Calculated properties

GGA-PBEsol gives Ni3Sb4Sr2 (No. 115) a ΔEf of -0.6 eV atom⁻¹.
r²SCAN gives Ti3NbRu3Co (Amm2) a ΔEf of -0.6 eV atom⁻¹.
PET-MAD-S 1.6 (machine-learned potential) gives V5PtC2 (Immm) a ΔEf of -0.6 eV atom⁻¹.
GGA-PBEsol predicts that Cr2N4TiV (No. 25) (remark: doubtful) has a ΔEf of -1.1 eV atom⁻¹.
HSE gives LaNbO4 (I41/a) a ΔEf of -3.3 eV atom⁻¹.
SG4 predicts that As2In5P3 (No. 5) has a ΔEf of -0.1 eV atom⁻¹.
GGA-PBEsol gives Co3Ir2Rh (No. 25) a ΔEf of 0.1 eV atom⁻¹.
r²SCAN gives Cl6TlW (No. 216) a ΔEf of -1.1 eV atom⁻¹.
WC predicts that Zn6Si2NF (Fm-3m) has a ΔEf of 0.1 eV atom⁻¹.
r²SCAN predicts that CsNaPdSe2 (No. 44) has a ΔEf of -0.9 eV atom⁻¹.
DFT-LDA predicts that MgTi2Ga (I-4m2) has a ΔEf of -0.1 eV atom⁻¹.
GGA-PBEsol gives C2La2N4O (No. 15) a ΔEf of -1.4 eV atom⁻¹.
rMS-RPBEl predicts that GeMn2SiY (No. 107) (remark: doubtful: it includes the strain energy of another functional's geometry) has a ΔEf of -0.6 eV atom⁻¹.
r²SCAN predicts that Hf6N6S2Te (No. 162) has a ΔEf of -1.8 eV atom⁻¹.
DFT-LDA gives Li2Rb2Te4Zr (No. 21) (remark: doubtful: it includes the strain energy of another functional's geometry) a ΔEf of -1.0 eV atom⁻¹.
HSE gives PRhTh (No. 216) a ΔEf of -1.3 eV atom⁻¹.
GGA-PBEsol gives Au4InSb3 (No. 65) a ΔEf of -0.1 eV atom⁻¹.
GGA-PBEsol predicts that NaIn2TiCl6 (R-3) has a ΔEf of -1.3 eV atom⁻¹.
r²SCAN predicts that Sc2InSe (R-3m) has a ΔEf of -1.1 eV atom⁻¹.
HSE gives NiPdSn (No. 129) a ΔEf of -0.4 eV atom⁻¹.
r²SCAN predicts that Ag2SnBi (P3m1) has a ΔEf of 0.1 eV atom⁻¹.
r²SCAN gives Pb5SSe4 (No. 12) a ΔEf of -0.7 eV atom⁻¹.
RPA@PBEsol gives CoIr2Sc (No. 123) (remark: doubtful: it includes the strain energy of another functional's geometry) a ΔEf of -0.4 eV atom⁻¹.
SOGGA gives CoIr5Ni2 (No. 139) a ΔEf of 0.1 eV atom⁻¹.
r²SCAN gives AsSbY2 (No. 164) a ΔEf of -1.5 eV atom⁻¹.
DFT-LDA predicts that MoReSe4 (No. 35) (remark: doubtful: it includes the strain energy of another functional's geometry) has a ΔEf of -0.4 eV atom⁻¹.
r²SCAN predicts that Hg3AlSn4 (Cmmm) (remark: doubtful: it relaxed to a cell whose proportions differ from the given one's by over 8%) has a ΔEf of 0.2 eV atom⁻¹.
HSE gives Ga4HfSc (No. 216) (remark: doubtful: it includes the strain energy of another functional's geometry) a ΔEf of -0.5 eV atom⁻¹.
r²SCAN gives LaMg2O6Ta (No. 146) a ΔEf of -3.3 eV atom⁻¹.
GGA-PBEsol gives GeTaY (No. 129) a ΔEf of -0.6 eV atom⁻¹.
MACE-MPA-0 (machine-learned potential) gives Nb2Re2S5Te3 (No. 156) (remark: doubtful: it includes the strain energy of another functional's geometry) a ΔEf of -0.5 eV atom⁻¹.
rMS-RPBEl predicts that W2VSnTe8 (P3m1) (remark: doubtful: it includes the strain energy of another functional's geometry) has a ΔEf of 0.0 eV atom⁻¹.